| crystal | case | theory | remark | result |
|---|---|---|---|---|
| amorphous multicomponent oxide with In, Ga and Zn cations in a mole ratio of 5:1:3 | O atom (neighbours Zn at 2.08 Å (which has 4 O), In at 2.14 Å (5 O), In at 2.15 Å (5 O), In at 2.28 Å (6 O); 2.69 Å from the defect) at an O vacancy (charge 0; the missing O was bonded to 2 In and 2 Zn; nearest metals In at 1.4 Å, Zn at 1.8 Å, Zn at 2.6 Å, In at 2.6 Å and Zn at 3.1 Å) | r2SCAN ΔSCF | not checked against measurements; a learned potential made the glass | oxygen 1s core-level binding energy minus its mean value in the film without defects -0.27 eV |
| chlorine at the symmetric [1̄11] tilt boundary Σ7 (321) of fcc copper | on Cu sites, solute coverage 1.05 atoms/nm² | LAK + Landauer transport | the same calculation in r2SCAN missed its lab check on pure metals' clean boundaries; may not be converged | impurity-induced excess boundary resistance (resistance × area) 0.152 fΩ m²; RA 0.314 fΩ m²; mean electron reflection probability 26.4 %; ballistic Landauer conductance per unit area 0.8408 ×10¹⁵ S/m² |